Relaxed structures from a DFT study of an adlayer of CHC on Rh(100)

They can include metastable forms and reference structures, such as a clean host or a free molecule. Learned potentials proposed many of the starting structures, and made any amorphous part.

A slab (C2HRh80), relaxed in rev-vdW-DF2 with the first 48 atoms held:
83
Lattice="10.7803 0 0 0 10.7803 0 0 0 25" pbc="T T F"
Rh 0 0 6
Rh 2.695 0 6
Rh 5.39 0 6
Rh 8.085 0 6
Rh 0 2.695 6
Rh 2.695 2.695 6
Rh 5.39 2.695 6
Rh 8.085 2.695 6
Rh 0 5.39 6
Rh 2.695 5.39 6
Rh 5.39 5.39 6
Rh 8.085 5.39 6
Rh 0 8.085 6
Rh 2.695 8.085 6
Rh 5.39 8.085 6
Rh 8.085 8.085 6
Rh 1.347 1.347 7.906
Rh 4.043 1.347 7.906
Rh 6.738 1.347 7.906
Rh 9.433 1.347 7.906
Rh 1.347 4.043 7.906
Rh 4.043 4.043 7.906
Rh 6.738 4.043 7.906
Rh 9.433 4.043 7.906
Rh 1.347 6.738 7.906
Rh 4.043 6.738 7.906
Rh 6.738 6.738 7.906
Rh 9.433 6.738 7.906
Rh 1.347 9.433 7.906
Rh 4.043 9.433 7.906
Rh 6.738 9.433 7.906
Rh 9.433 9.433 7.906
Rh 0 0 9.811
Rh 2.695 0 9.811
Rh 5.39 0 9.811
Rh 8.085 0 9.811
Rh 0 2.695 9.811
Rh 2.695 2.695 9.811
Rh 5.39 2.695 9.811
Rh 8.085 2.695 9.811
Rh 0 5.39 9.811
Rh 2.695 5.39 9.811
Rh 5.39 5.39 9.811
Rh 8.085 5.39 9.811
Rh 0 8.085 9.811
Rh 2.695 8.085 9.811
Rh 5.39 8.085 9.811
Rh 8.085 8.085 9.811
Rh 4.041 1.347 11.732
Rh 6.738 1.346 11.734
Rh 1.351 1.352 11.72
Rh 9.439 1.351 11.734
Rh 1.346 4.043 11.731
Rh 4.042 4.043 11.726
Rh 6.741 4.043 11.737
Rh 9.431 4.043 11.744
Rh 1.351 6.733 11.72
Rh 4.041 6.739 11.732
Rh 6.738 6.739 11.734
Rh 9.439 6.734 11.734
Rh 1.349 9.433 11.73
Rh 4.035 9.433 11.736
Rh 6.722 9.433 11.73
Rh 9.427 9.433 11.713
Rh 0.015 0.011 13.638
Rh 2.691 0.01 13.552
Rh 5.368 0.006 13.552
Rh 0.008 2.698 13.553
Rh 2.692 2.695 13.553
Rh 5.387 2.696 13.554
Rh 8.08 2.69 13.554
Rh 0.008 5.388 13.553
Rh 2.692 5.39 13.553
Rh 5.387 5.39 13.554
Rh 8.08 5.395 13.554
Rh 0.015 8.074 13.638
Rh 2.691 8.075 13.552
Rh 5.368 8.079 13.552
Rh 8.039 0.007 13.65
Rh 8.039 8.079 13.65
C 9.668 9.433 14.589
C 8.43 9.433 15.174
H 8.037 9.433 16.191

A slab (C8H4Rh80), relaxed in rev-vdW-DF2 with the first 48 atoms held:
92
Lattice="10.7803 0 0 0 10.7803 0 0 0 25" pbc="T T F"
Rh 0 0 6
Rh 2.695 0 6
Rh 5.39 0 6
Rh 8.085 0 6
Rh 0 2.695 6
Rh 2.695 2.695 6
Rh 5.39 2.695 6
Rh 8.085 2.695 6
Rh 0 5.39 6
Rh 2.695 5.39 6
Rh 5.39 5.39 6
Rh 8.085 5.39 6
Rh 0 8.085 6
Rh 2.695 8.085 6
Rh 5.39 8.085 6
Rh 8.085 8.085 6
Rh 1.347 1.347 7.906
Rh 4.043 1.347 7.906
Rh 6.738 1.347 7.906
Rh 9.433 1.347 7.906
Rh 1.347 4.043 7.906
Rh 4.043 4.043 7.906
Rh 6.738 4.043 7.906
Rh 9.433 4.043 7.906
Rh 1.347 6.738 7.906
Rh 4.043 6.738 7.906
Rh 6.738 6.738 7.906
Rh 9.433 6.738 7.906
Rh 1.347 9.433 7.906
Rh 4.043 9.433 7.906
Rh 6.738 9.433 7.906
Rh 9.433 9.433 7.906
Rh 0 0 9.811
Rh 2.695 0 9.811
Rh 5.39 0 9.811
Rh 8.085 0 9.811
Rh 0 2.695 9.811
Rh 2.695 2.695 9.811
Rh 5.39 2.695 9.811
Rh 8.085 2.695 9.811
Rh 0 5.39 9.811
Rh 2.695 5.39 9.811
Rh 5.39 5.39 9.811
Rh 8.085 5.39 9.811
Rh 0 8.085 9.811
Rh 2.695 8.085 9.811
Rh 5.39 8.085 9.811
Rh 8.085 8.085 9.811
Rh 1.334 1.348 11.707
Rh 4.032 1.347 11.711
Rh 6.741 1.347 11.731
Rh 9.44 1.347 11.725
Rh 1.351 4.043 11.731
Rh 4.049 4.043 11.725
Rh 6.724 4.043 11.707
Rh 9.422 4.043 11.711
Rh 1.334 6.738 11.707
Rh 4.032 6.738 11.711
Rh 6.741 6.738 11.731
Rh 9.44 6.738 11.725
Rh 1.351 9.433 11.731
Rh 4.05 9.433 11.725
Rh 6.724 9.433 11.707
Rh 9.422 9.433 11.711
Rh 2.645 0.003 13.631
Rh 5.387 -0.001 13.622
Rh 10.777 0 13.622
Rh 2.645 2.692 13.631
Rh 5.387 2.696 13.622
Rh 8.035 2.698 13.631
Rh 10.777 2.695 13.622
Rh 2.645 5.393 13.631
Rh 5.387 5.39 13.622
Rh 8.035 5.388 13.631
Rh 10.777 5.391 13.622
Rh 2.645 8.083 13.631
Rh 5.387 8.086 13.622
Rh 8.035 8.088 13.631
Rh 10.777 8.085 13.622
Rh 8.035 10.778 13.631
C 4.248 1.347 14.585
C 9.638 4.043 14.586
C 4.248 6.737 14.585
C 9.638 9.433 14.586
C 3.013 1.348 15.174
C 8.403 4.043 15.174
C 3.013 6.738 15.174
C 8.403 9.433 15.174
H 2.612 1.347 16.187
H 8.002 4.043 16.187
H 2.612 6.738 16.187
H 8.002 9.433 16.187

A slab (C8H4Rh80), relaxed in rev-vdW-DF2 with the first 48 atoms held:
92
Lattice="10.7803 0 0 0 10.7803 0 0 0 25" pbc="T T F"
Rh 0 0 6
Rh 2.695 0 6
Rh 5.39 0 6
Rh 8.085 0 6
Rh 0 2.695 6
Rh 2.695 2.695 6
Rh 5.39 2.695 6
Rh 8.085 2.695 6
Rh 0 5.39 6
Rh 2.695 5.39 6
Rh 5.39 5.39 6
Rh 8.085 5.39 6
Rh 0 8.085 6
Rh 2.695 8.085 6
Rh 5.39 8.085 6
Rh 8.085 8.085 6
Rh 1.347 1.347 7.906
Rh 4.043 1.347 7.906
Rh 6.738 1.347 7.906
Rh 9.433 1.347 7.906
Rh 1.347 4.043 7.906
Rh 4.043 4.043 7.906
Rh 6.738 4.043 7.906
Rh 9.433 4.043 7.906
Rh 1.347 6.738 7.906
Rh 4.043 6.738 7.906
Rh 6.738 6.738 7.906
Rh 9.433 6.738 7.906
Rh 1.347 9.433 7.906
Rh 4.043 9.433 7.906
Rh 6.738 9.433 7.906
Rh 9.433 9.433 7.906
Rh 0 0 9.811
Rh 2.695 0 9.811
Rh 5.39 0 9.811
Rh 8.085 0 9.811
Rh 0 2.695 9.811
Rh 2.695 2.695 9.811
Rh 5.39 2.695 9.811
Rh 8.085 2.695 9.811
Rh 0 5.39 9.811
Rh 2.695 5.39 9.811
Rh 5.39 5.39 9.811
Rh 8.085 5.39 9.811
Rh 0 8.085 9.811
Rh 2.695 8.085 9.811
Rh 5.39 8.085 9.811
Rh 8.085 8.085 9.811
Rh 1.354 1.343 11.724
Rh 6.745 1.343 11.724
Rh 4.05 1.352 11.723
Rh 9.44 1.352 11.723
Rh 1.333 4.043 11.708
Rh 4.026 4.043 11.72
Rh 6.723 4.043 11.708
Rh 9.416 4.043 11.72
Rh 1.355 6.742 11.723
Rh 4.049 6.733 11.724
Rh 6.745 6.742 11.723
Rh 9.44 6.733 11.724
Rh 1.331 9.433 11.72
Rh 4.028 9.433 11.708
Rh 6.721 9.433 11.72
Rh 9.418 9.433 11.708
Rh 2.652 0.009 13.635
Rh 5.37 0.013 13.615
Rh 8.042 0.009 13.635
Rh 10.76 0.013 13.615
Rh 2.675 2.682 13.615
Rh 5.348 2.686 13.636
Rh 8.066 2.682 13.615
Rh 10.738 2.686 13.636
Rh 2.675 5.403 13.615
Rh 5.347 5.4 13.635
Rh 8.065 5.403 13.615
Rh 10.737 5.4 13.635
Rh 2.653 8.076 13.636
Rh 5.371 8.072 13.615
Rh 8.043 8.076 13.636
Rh 10.761 8.072 13.615
C 1.557 4.042 14.589
C 6.948 4.042 14.589
C 4.253 9.432 14.589
C 9.643 9.432 14.589
C 0.317 4.043 15.168
C 5.708 4.043 15.168
C 3.013 9.433 15.168
C 8.403 9.433 15.168
H 5.298 4.043 16.177
H 10.688 4.043 16.177
H 2.603 9.434 16.177
H 7.993 9.433 16.177

A slab (C8H4Rh80), relaxed in rev-vdW-DF2 with the first 48 atoms held:
92
Lattice="10.7803 0 0 0 10.7803 0 0 0 25" pbc="T T F"
Rh 0 0 6
Rh 2.695 0 6
Rh 5.39 0 6
Rh 8.085 0 6
Rh 0 2.695 6
Rh 2.695 2.695 6
Rh 5.39 2.695 6
Rh 8.085 2.695 6
Rh 0 5.39 6
Rh 2.695 5.39 6
Rh 5.39 5.39 6
Rh 8.085 5.39 6
Rh 0 8.085 6
Rh 2.695 8.085 6
Rh 5.39 8.085 6
Rh 8.085 8.085 6
Rh 1.347 1.347 7.906
Rh 4.043 1.347 7.906
Rh 6.738 1.347 7.906
Rh 9.433 1.347 7.906
Rh 1.347 4.043 7.906
Rh 4.043 4.043 7.906
Rh 6.738 4.043 7.906
Rh 9.433 4.043 7.906
Rh 1.347 6.738 7.906
Rh 4.043 6.738 7.906
Rh 6.738 6.738 7.906
Rh 9.433 6.738 7.906
Rh 1.347 9.433 7.906
Rh 4.043 9.433 7.906
Rh 6.738 9.433 7.906
Rh 9.433 9.433 7.906
Rh 0 0 9.811
Rh 2.695 0 9.811
Rh 5.39 0 9.811
Rh 8.085 0 9.811
Rh 0 2.695 9.811
Rh 2.695 2.695 9.811
Rh 5.39 2.695 9.811
Rh 8.085 2.695 9.811
Rh 0 5.39 9.811
Rh 2.695 5.39 9.811
Rh 5.39 5.39 9.811
Rh 8.085 5.39 9.811
Rh 0 8.085 9.811
Rh 2.695 8.085 9.811
Rh 5.39 8.085 9.811
Rh 8.085 8.085 9.811
Rh 1.333 1.345 11.706
Rh 4.032 1.341 11.707
Rh 6.742 1.344 11.733
Rh 9.438 1.347 11.726
Rh 1.356 4.04 11.732
Rh 4.045 4.029 11.717
Rh 6.719 4.046 11.719
Rh 9.424 4.044 11.713
Rh 1.346 6.745 11.712
Rh 4.037 6.733 11.713
Rh 6.74 6.744 11.734
Rh 9.446 6.736 11.731
Rh 1.348 9.438 11.718
Rh 4.044 9.431 11.721
Rh 6.726 9.431 11.707
Rh 9.424 9.431 11.71
Rh 2.641 2.668 13.633
Rh 5.384 2.675 13.616
Rh 8.037 2.698 13.632
Rh 10.778 2.696 13.621
Rh 0.021 5.389 13.625
Rh 2.68 5.354 13.629
Rh 5.378 5.354 13.638
Rh 8.039 5.391 13.628
Rh 0.017 8.088 13.624
Rh 2.676 8.09 13.621
Rh 5.381 8.087 13.628
Rh 8.043 8.089 13.626
Rh 2.642 10.773 13.631
Rh 5.385 10.77 13.621
Rh 8.038 10.775 13.631
Rh 10.779 10.779 13.619
C 4.246 1.333 14.591
C 9.644 4.049 14.583
C 4.026 6.957 14.586
C 9.646 9.43 14.587
C 3.009 1.332 15.178
C 8.409 4.042 15.172
C 4.03 5.717 15.169
C 8.411 9.43 15.174
H 2.604 1.326 16.189
H 8.01 4.044 16.186
H 4.022 5.319 16.184
H 8.008 9.426 16.186

A slab (C8H4Rh80), relaxed in rev-vdW-DF2 with the first 48 atoms held:
92
Lattice="10.7803 0 0 0 10.7803 0 0 0 25" pbc="T T F"
Rh 0 0 6
Rh 2.695 0 6
Rh 5.39 0 6
Rh 8.085 0 6
Rh 0 2.695 6
Rh 2.695 2.695 6
Rh 5.39 2.695 6
Rh 8.085 2.695 6
Rh 0 5.39 6
Rh 2.695 5.39 6
Rh 5.39 5.39 6
Rh 8.085 5.39 6
Rh 0 8.085 6
Rh 2.695 8.085 6
Rh 5.39 8.085 6
Rh 8.085 8.085 6
Rh 1.347 1.347 7.906
Rh 4.043 1.347 7.906
Rh 6.738 1.347 7.906
Rh 9.433 1.347 7.906
Rh 1.347 4.043 7.906
Rh 4.043 4.043 7.906
Rh 6.738 4.043 7.906
Rh 9.433 4.043 7.906
Rh 1.347 6.738 7.906
Rh 4.043 6.738 7.906
Rh 6.738 6.738 7.906
Rh 9.433 6.738 7.906
Rh 1.347 9.433 7.906
Rh 4.043 9.433 7.906
Rh 6.738 9.433 7.906
Rh 9.433 9.433 7.906
Rh 0 0 9.811
Rh 2.695 0 9.811
Rh 5.39 0 9.811
Rh 8.085 0 9.811
Rh 0 2.695 9.811
Rh 2.695 2.695 9.811
Rh 5.39 2.695 9.811
Rh 8.085 2.695 9.811
Rh 0 5.39 9.811
Rh 2.695 5.39 9.811
Rh 5.39 5.39 9.811
Rh 8.085 5.39 9.811
Rh 0 8.085 9.811
Rh 2.695 8.085 9.811
Rh 5.39 8.085 9.811
Rh 8.085 8.085 9.811
Rh 1.352 1.345 11.708
Rh 6.742 1.345 11.709
Rh 4.046 1.351 11.719
Rh 9.436 1.351 11.72
Rh 1.335 4.039 11.709
Rh 4.029 4.039 11.715
Rh 6.725 4.039 11.709
Rh 9.419 4.039 11.715
Rh 1.351 6.741 11.735
Rh 4.046 6.721 11.719
Rh 6.741 6.741 11.735
Rh 9.436 6.721 11.719
Rh 1.346 9.444 11.732
Rh 4.042 9.426 11.711
Rh 6.736 9.444 11.732
Rh 9.433 9.426 11.711
Rh 2.699 0.019 13.622
Rh 5.387 0.022 13.62
Rh 8.089 0.018 13.622
Rh 10.778 0.023 13.621
Rh 2.675 2.671 13.616
Rh 5.348 2.674 13.633
Rh 8.065 2.671 13.616
Rh 10.738 2.674 13.634
Rh 2.678 5.381 13.618
Rh 5.344 5.377 13.641
Rh 8.068 5.381 13.618
Rh 10.734 5.377 13.641
Rh 2.699 8.046 13.628
Rh 5.387 8.041 13.629
Rh 8.089 8.045 13.627
Rh 10.777 8.041 13.629
C 1.564 4.03 14.593
C 6.955 4.03 14.593
C 4.044 9.651 14.583
C 9.435 9.652 14.584
C 0.322 4.026 15.17
C 5.712 4.026 15.17
C 4.04 8.418 15.173
C 9.429 8.419 15.173
H 5.308 4.015 16.182
H 10.697 4.016 16.182
H 4.037 8.018 16.186
H 9.427 8.018 16.186

A slab (C12H6Rh80), relaxed in rev-vdW-DF2 with the first 48 atoms held:
98
Lattice="10.7803 0 0 0 10.7803 0 0 0 25" pbc="T T F"
Rh 0 0 6
Rh 2.695 0 6
Rh 5.39 0 6
Rh 8.085 0 6
Rh 0 2.695 6
Rh 2.695 2.695 6
Rh 5.39 2.695 6
Rh 8.085 2.695 6
Rh 0 5.39 6
Rh 2.695 5.39 6
Rh 5.39 5.39 6
Rh 8.085 5.39 6
Rh 0 8.085 6
Rh 2.695 8.085 6
Rh 5.39 8.085 6
Rh 8.085 8.085 6
Rh 1.347 1.347 7.906
Rh 4.043 1.347 7.906
Rh 6.738 1.347 7.906
Rh 9.433 1.347 7.906
Rh 1.347 4.043 7.906
Rh 4.043 4.043 7.906
Rh 6.738 4.043 7.906
Rh 9.433 4.043 7.906
Rh 1.347 6.738 7.906
Rh 4.043 6.738 7.906
Rh 6.738 6.738 7.906
Rh 9.433 6.738 7.906
Rh 1.347 9.433 7.906
Rh 4.043 9.433 7.906
Rh 6.738 9.433 7.906
Rh 9.433 9.433 7.906
Rh 0 0 9.811
Rh 2.695 0 9.811
Rh 5.39 0 9.811
Rh 8.085 0 9.811
Rh 0 2.695 9.811
Rh 2.695 2.695 9.811
Rh 5.39 2.695 9.811
Rh 8.085 2.695 9.811
Rh 0 5.39 9.811
Rh 2.695 5.39 9.811
Rh 5.39 5.39 9.811
Rh 8.085 5.39 9.811
Rh 0 8.085 9.811
Rh 2.695 8.085 9.811
Rh 5.39 8.085 9.811
Rh 8.085 8.085 9.811
Rh 1.354 1.333 11.712
Rh 6.744 1.333 11.712
Rh 4.047 1.352 11.715
Rh 9.437 1.352 11.715
Rh 1.346 4.05 11.719
Rh 4.041 4.034 11.713
Rh 6.736 4.05 11.719
Rh 9.431 4.034 11.714
Rh 1.349 6.739 11.709
Rh 4.047 6.726 11.718
Rh 6.739 6.739 11.709
Rh 9.437 6.726 11.719
Rh 1.335 9.414 11.689
Rh 4.031 9.433 11.716
Rh 6.725 9.414 11.689
Rh 9.421 9.433 11.716
Rh 2.708 2.634 13.63
Rh 5.385 2.632 13.627
Rh 8.099 2.633 13.629
Rh 10.774 2.632 13.627
Rh 2.691 10.767 13.593
Rh 5.338 10.769 13.619
Rh 8.081 10.766 13.593
Rh 10.728 10.769 13.619
Rh 0 5.367 13.731
Rh 2.682 5.354 13.723
Rh 5.389 5.368 13.73
Rh 8.072 5.354 13.723
Rh 2.679 8.08 13.709
Rh 5.367 8.092 13.735
Rh 8.069 8.08 13.709
Rh 10.757 8.091 13.735
C 1.336 4.086 14.611
C 6.726 4.087 14.611
C 4.017 6.898 14.636
C 9.407 6.898 14.636
C 1.566 9.497 14.626
C 6.955 9.498 14.626
C 1.352 2.86 15.201
C 6.743 2.861 15.201
C 0.33 9.527 15.213
C 5.72 9.527 15.213
C 4.024 5.686 15.268
C 9.415 5.686 15.268
H 1.352 2.406 16.19
H 6.744 2.405 16.189
H 5.313 9.532 16.224
H 10.702 9.532 16.223
H 4.026 5.307 16.29
H 9.416 5.307 16.289

A slab (C12H6Rh80), relaxed in rev-vdW-DF2 with the first 48 atoms held:
98
Lattice="10.7803 0 0 0 10.7803 0 0 0 25" pbc="T T F"
Rh 0 0 6
Rh 2.695 0 6
Rh 5.39 0 6
Rh 8.085 0 6
Rh 0 2.695 6
Rh 2.695 2.695 6
Rh 5.39 2.695 6
Rh 8.085 2.695 6
Rh 0 5.39 6
Rh 2.695 5.39 6
Rh 5.39 5.39 6
Rh 8.085 5.39 6
Rh 0 8.085 6
Rh 2.695 8.085 6
Rh 5.39 8.085 6
Rh 8.085 8.085 6
Rh 1.347 1.347 7.906
Rh 4.043 1.347 7.906
Rh 6.738 1.347 7.906
Rh 9.433 1.347 7.906
Rh 1.347 4.043 7.906
Rh 4.043 4.043 7.906
Rh 6.738 4.043 7.906
Rh 9.433 4.043 7.906
Rh 1.347 6.738 7.906
Rh 4.043 6.738 7.906
Rh 6.738 6.738 7.906
Rh 9.433 6.738 7.906
Rh 1.347 9.433 7.906
Rh 4.043 9.433 7.906
Rh 6.738 9.433 7.906
Rh 9.433 9.433 7.906
Rh 0 0 9.811
Rh 2.695 0 9.811
Rh 5.39 0 9.811
Rh 8.085 0 9.811
Rh 0 2.695 9.811
Rh 2.695 2.695 9.811
Rh 5.39 2.695 9.811
Rh 8.085 2.695 9.811
Rh 0 5.39 9.811
Rh 2.695 5.39 9.811
Rh 5.39 5.39 9.811
Rh 8.085 5.39 9.811
Rh 0 8.085 9.811
Rh 2.695 8.085 9.811
Rh 5.39 8.085 9.811
Rh 8.085 8.085 9.811
Rh 1.347 1.347 11.738
Rh 4.039 1.347 11.713
Rh 6.729 1.348 11.704
Rh 9.422 1.348 11.717
Rh 1.343 4.043 11.717
Rh 4.054 4.043 11.715
Rh 6.742 4.043 11.709
Rh 9.425 4.043 11.695
Rh 1.347 6.738 11.737
Rh 4.039 6.738 11.713
Rh 6.729 6.738 11.705
Rh 9.422 6.738 11.717
Rh 1.344 9.433 11.717
Rh 4.054 9.433 11.715
Rh 6.742 9.433 11.709
Rh 9.425 9.433 11.696
Rh 0.016 0.006 13.621
Rh 2.659 0.008 13.63
Rh 0.016 2.688 13.621
Rh 2.659 2.688 13.629
Rh 0.015 5.396 13.62
Rh 2.659 5.397 13.629
Rh 0.016 8.078 13.621
Rh 2.66 8.076 13.63
Rh 5.373 0.001 13.714
Rh 8.083 0.001 13.701
Rh 5.373 2.696 13.715
Rh 8.082 2.693 13.7
Rh 5.372 5.391 13.715
Rh 8.082 5.391 13.7
Rh 5.373 8.085 13.714
Rh 8.083 8.084 13.701
C 4.134 4.043 14.611
C 9.253 4.043 14.622
C 4.132 9.433 14.61
C 9.252 9.433 14.622
C 6.963 1.346 14.668
C 6.963 6.739 14.667
C 2.909 4.042 15.2
C 10.502 4.042 15.173
C 2.908 9.432 15.201
C 10.501 9.432 15.172
C 5.722 1.348 15.251
C 5.722 6.738 15.251
H 0.137 4.043 16.18
H 2.474 4.043 16.197
H 0.139 9.433 16.178
H 2.474 9.433 16.199
H 5.33 1.347 16.267
H 5.33 6.74 16.267

A slab (C12H6Rh80), relaxed in rev-vdW-DF2 with the first 48 atoms held:
98
Lattice="10.7803 0 0 0 10.7803 0 0 0 25" pbc="T T F"
Rh 0 0 6
Rh 2.695 0 6
Rh 5.39 0 6
Rh 8.085 0 6
Rh 0 2.695 6
Rh 2.695 2.695 6
Rh 5.39 2.695 6
Rh 8.085 2.695 6
Rh 0 5.39 6
Rh 2.695 5.39 6
Rh 5.39 5.39 6
Rh 8.085 5.39 6
Rh 0 8.085 6
Rh 2.695 8.085 6
Rh 5.39 8.085 6
Rh 8.085 8.085 6
Rh 1.347 1.347 7.906
Rh 4.043 1.347 7.906
Rh 6.738 1.347 7.906
Rh 9.433 1.347 7.906
Rh 1.347 4.043 7.906
Rh 4.043 4.043 7.906
Rh 6.738 4.043 7.906
Rh 9.433 4.043 7.906
Rh 1.347 6.738 7.906
Rh 4.043 6.738 7.906
Rh 6.738 6.738 7.906
Rh 9.433 6.738 7.906
Rh 1.347 9.433 7.906
Rh 4.043 9.433 7.906
Rh 6.738 9.433 7.906
Rh 9.433 9.433 7.906
Rh 0 0 9.811
Rh 2.695 0 9.811
Rh 5.39 0 9.811
Rh 8.085 0 9.811
Rh 0 2.695 9.811
Rh 2.695 2.695 9.811
Rh 5.39 2.695 9.811
Rh 8.085 2.695 9.811
Rh 0 5.39 9.811
Rh 2.695 5.39 9.811
Rh 5.39 5.39 9.811
Rh 8.085 5.39 9.811
Rh 0 8.085 9.811
Rh 2.695 8.085 9.811
Rh 5.39 8.085 9.811
Rh 8.085 8.085 9.811
Rh 1.356 1.333 11.716
Rh 6.736 1.342 11.714
Rh 9.428 1.345 11.735
Rh 4.05 1.354 11.717
Rh 4.041 4.038 11.712
Rh 9.433 4.034 11.714
Rh 1.345 4.051 11.72
Rh 6.739 4.052 11.714
Rh 1.349 6.742 11.712
Rh 4.038 6.726 11.705
Rh 6.736 6.739 11.706
Rh 9.44 6.729 11.718
Rh 1.341 9.419 11.696
Rh 4.041 9.427 11.717
Rh 6.733 9.421 11.688
Rh 9.423 9.428 11.715
Rh 5.379 0.016 13.618
Rh 8.065 0.012 13.619
Rh 2.71 2.639 13.631
Rh 10.776 2.636 13.63
Rh 5.381 2.656 13.627
Rh 8.093 2.654 13.629
Rh 2.719 10.77 13.6
Rh 10.732 10.768 13.616
Rh 0.004 5.37 13.729
Rh 2.686 5.362 13.724
Rh 5.385 5.372 13.716
Rh 8.081 5.365 13.713
Rh 2.697 8.093 13.721
Rh 5.387 8.082 13.697
Rh 8.069 8.07 13.689
Rh 10.759 8.096 13.739
C 1.344 4.096 14.615
C 6.728 4.123 14.607
C 4.042 6.941 14.647
C 9.408 6.912 14.646
C 6.738 9.244 14.628
C 1.56 9.513 14.615
C 1.354 2.869 15.202
C 6.737 2.901 15.2
C 0.331 9.53 15.216
C 6.722 10.494 15.177
C 4.034 5.713 15.256
C 9.422 5.692 15.265
H 6.717 0.131 16.184
H 1.357 2.413 16.191
H 6.735 2.466 16.198
H 10.712 9.536 16.229
H 4.039 5.334 16.277
H 9.418 5.304 16.282

A slab (C12H6Rh80), relaxed in rev-vdW-DF2 with the first 48 atoms held:
98
Lattice="10.7803 0 0 0 10.7803 0 0 0 25" pbc="T T F"
Rh 0 0 6
Rh 2.695 0 6
Rh 5.39 0 6
Rh 8.085 0 6
Rh 0 2.695 6
Rh 2.695 2.695 6
Rh 5.39 2.695 6
Rh 8.085 2.695 6
Rh 0 5.39 6
Rh 2.695 5.39 6
Rh 5.39 5.39 6
Rh 8.085 5.39 6
Rh 0 8.085 6
Rh 2.695 8.085 6
Rh 5.39 8.085 6
Rh 8.085 8.085 6
Rh 1.347 1.347 7.906
Rh 4.043 1.347 7.906
Rh 6.738 1.347 7.906
Rh 9.433 1.347 7.906
Rh 1.347 4.043 7.906
Rh 4.043 4.043 7.906
Rh 6.738 4.043 7.906
Rh 9.433 4.043 7.906
Rh 1.347 6.738 7.906
Rh 4.043 6.738 7.906
Rh 6.738 6.738 7.906
Rh 9.433 6.738 7.906
Rh 1.347 9.433 7.906
Rh 4.043 9.433 7.906
Rh 6.738 9.433 7.906
Rh 9.433 9.433 7.906
Rh 0 0 9.811
Rh 2.695 0 9.811
Rh 5.39 0 9.811
Rh 8.085 0 9.811
Rh 0 2.695 9.811
Rh 2.695 2.695 9.811
Rh 5.39 2.695 9.811
Rh 8.085 2.695 9.811
Rh 0 5.39 9.811
Rh 2.695 5.39 9.811
Rh 5.39 5.39 9.811
Rh 8.085 5.39 9.811
Rh 0 8.085 9.811
Rh 2.695 8.085 9.811
Rh 5.39 8.085 9.811
Rh 8.085 8.085 9.811
Rh 4.045 1.349 11.714
Rh 9.435 1.349 11.714
Rh 1.351 1.35 11.708
Rh 6.741 1.35 11.708
Rh 1.338 4.037 11.71
Rh 4.035 4.041 11.716
Rh 6.728 4.037 11.71
Rh 9.425 4.041 11.716
Rh 1.341 6.718 11.702
Rh 4.033 6.744 11.71
Rh 6.731 6.718 11.702
Rh 9.423 6.744 11.71
Rh 1.346 9.419 11.72
Rh 4.037 9.435 11.724
Rh 6.737 9.419 11.72
Rh 9.427 9.435 11.724
Rh 2.683 8.07 13.596
Rh 5.331 8.072 13.622
Rh 8.073 8.07 13.596
Rh 10.722 8.072 13.622
Rh 2.697 10.743 13.636
Rh 5.369 10.724 13.629
Rh 8.087 10.743 13.636
Rh 10.759 10.724 13.629
Rh 2.659 2.693 13.731
Rh 5.378 2.687 13.697
Rh 8.049 2.693 13.731
Rh 10.769 2.687 13.697
Rh 2.659 5.385 13.728
Rh 5.365 5.391 13.713
Rh 8.049 5.385 13.728
Rh 10.756 5.391 13.713
C 1.315 1.417 14.587
C 6.705 1.417 14.587
C 1.52 6.817 14.635
C 6.91 6.818 14.635
C 4.232 4.024 14.659
C 9.622 4.024 14.659
C 1.325 0.198 15.195
C 6.715 0.198 15.195
C 0.287 6.833 15.223
C 5.678 6.833 15.223
C 3.006 4.03 15.265
C 8.396 4.03 15.265
H 5.263 6.828 16.23
H 10.653 6.828 16.23
H 1.332 10.554 16.197
H 6.722 10.554 16.197
H 2.601 4.027 16.276
H 7.991 4.027 16.276
